Simulation summary

Task: estimate the SG4 result for a neutral Li interstitial in Pb8S3SeTe4 (R-3m) (32-atom cell, from the pure elements) (remark: doubtful: it includes the strain energy of another functional's geometry).
Answer: E_f -0.62 eV

Q: What does r2SCAN+rVV10 give for a neutral Co vacancy in MgCoF5 (C2/c) (28-atom cell, from the pure elements) (remark: not the ground state)?
A: The E_f is 10.17 eV.

Task: estimate the r²SCAN result for a neutral lanthanum-on-calcium antisite defect in Ca₂La₄As₃N₂ (I4/mmm, No. 139) (supercell size: 33 atoms, reference: pure elements).
Answer: E_f -0.42 eV

Task: estimate the PET-OMAD-S (machine-learned potential) result for a neutral gallium vacancy (site 1 of 3) in Y₄ZnGa₃ (Pmm2, No. 25) (supercell size: 32 atoms, reference: pure elements).
Answer: E_f 2.14 eV

Task: estimate the r²SCAN result for a neutral chromium vacancy in HfMoCr₄ (F4̄3m, No. 216) (supercell size: 24 atoms, reference: pure elements).
Answer: E_f 2.47 eV

Q: What does GGA-PBEsol give for a neutral Nb interstitial in Ti2TaNbC2 (P3m1) (48-atom cell, from the pure elements)?
A: The E_f is 3.48 eV.

Q: What does HSE give for a neutral ruthenium vacancy in RuAgO₄ (C2/c, No. 15) (supercell size: 24 atoms, reference: pure elements) (remark: doubtful: it includes the strain energy of another functional's geometry)?
A: The E_f is 11.32 eV.

Task: estimate the r2SCAN+SOC result for a neutral zinc vacancy (site 1 of 4) in ordered Sr₀.₂₅Ca₀.₇₅Zn₂ (P3m1, No. 156) (supercell size: 36 atoms, reference: pure elements).
Answer: E_f 1.64 eV

Q: What does rVV10 give for a neutral tellurium interstitial in WMoS₂Te₂ (P3̄m1, No. 164) (supercell size: 48 atoms, reference: pure elements)?
A: The E_f is 2.79 eV.

Task: estimate the r2SCAN+SOC result for a neutral zinc-on-gallium antisite defect (site 1 of 5) in Ca₂ZnGa₇ (P4̄m2, No. 115) (supercell size: 30 atoms, reference: pure elements) (remark: doubtful: it includes the strain energy of another functional's geometry).
Answer: E_f 0.00 eV

Task: estimate the SevenNet-0 (machine-learned potential) result for a neutral scandium-on-aluminum antisite defect (site 3 of 4) in ScAl₂N₃ (P3m1, No. 156) (supercell size: 48 atoms, reference: pure elements).
Answer: E_f -0.27 eV

Task: estimate the PET-OMat-S (machine-learned potential) result for a neutral gold vacancy (4-fold site) in SrAu₂Ga₂ (P4/nmm, No. 129) (supercell size: 30 atoms, reference: pure elements).
Answer: E_f 0.94 eV

Task: estimate the r²SCAN result for a neutral arsenic vacancy (8-fold site) in Sr₂Ag₄SbAs₃ (P4̄m2, No. 115) (supercell size: 30 atoms, reference: pure elements).
Answer: E_f 0.12 eV

Task: estimate the rev-vdW-DF2 result for a neutral tin-on-platinum antisite defect in TaSn₂Pt₂Se₁₀ (P3̄m1, No. 164) (supercell size: 45 atoms, reference: pure elements) (remark: doubtful: it includes the strain energy of another functional's geometry).
Answer: E_f -0.09 eV

Task: estimate the r²SCAN result for a neutral silicon vacancy in ordered Ge₀.₇₅Si₀.₂₅ (P2₁/m, No. 11) (biaxially strained by +2% in the (001) plane ({10-10} in parent hexagonal indices), supercell of 32 atoms, Ge-rich limit) (remark: doubtful: it includes the strain energy of another functional's geometry).
Answer: E_f 3.21 eV

Q: What does r2SCAN+D4 give for a neutral lanthanum-on-barium antisite defect in BaLa₂Se₃ (P3̄m1, No. 164) (supercell size: 24 atoms, reference: pure elements)?
A: The E_f is 0.45 eV.

Q: What does SevenNet-l3i5 (machine-learned potential) give for a neutral selenium-on-sulfur antisite defect (site 3 of 5) in CdZn₅S₅Se (Cm, No. 8) (supercell size: 36 atoms, reference: pure elements)?
A: The E_f is 0.19 eV.

Q: What does r2SCAN+D3(BJ)-ATM give for a neutral strontium vacancy in Sr₂Rh₃Pt (R3̄m, No. 166) (supercell size: 24 atoms, reference: pure elements)?
A: The E_f is 3.26 eV.

Task: estimate the HSE result for a neutral nickel interstitial in Y₂Ni₂Te (P6̄m2, No. 187) (supercell size: 35 atoms, reference: pure elements) (remark: doubtful: it includes the strain energy of another functional's geometry).
Answer: E_f 0.21 eV

Task: estimate the HSE result for a neutral arsenic vacancy in CaLaPd₂As₂ (P3̄m1, No. 164) (supercell size: 24 atoms, reference: pure elements) (remark: doubtful: it includes the strain energy of another functional's geometry).
Answer: E_f 3.33 eV

Q: What does DFT-LDA give for a neutral palladium vacancy in PdAu₂In (P4/mmm, No. 123) (supercell size: 32 atoms, reference: pure elements) (remark: doubtful: it includes the strain energy of another functional's geometry)?
A: The E_f is 1.30 eV.

Q: What does HSE give for a neutral hydrogen vacancy in Ca₂AsH (Cmcm, No. 63) (supercell size: 32 atoms, reference: pure elements) (remark: doubtful: it includes the strain energy of another functional's geometry)?
A: The E_f is 1.29 eV.

Q: What does r2SCAN+rVV10 give for neutral lithium at an interstitial site in La₂ScFeO₆ (P1̄, No. 2) (supercell size: 30 atoms, reference: pure elements) (remark: not the ground state; doubtful: it includes the strain energy of another functional's geometry)?
A: The E_f is 1.73 eV.

Q: What does DFT-LDA give for a neutral astatine vacancy (site 3 of 4) in CdAt₃ (C2, No. 5) (cadmium-rich, 32 atoms/cell) (remark: doubtful: it includes the strain energy of another functional's geometry)?
A: The E_f is 1.70 eV.